BLYP run on Al₄CoMn₅Fe₂ in #107 (remark: doubtful: it includes the strain energy of another functional's geometry) finished: ΔE_mix vs. P4/mmm FeCo₃Al₂ and P4/mmm FeMn₃Al₂ = 22.25 meV per atom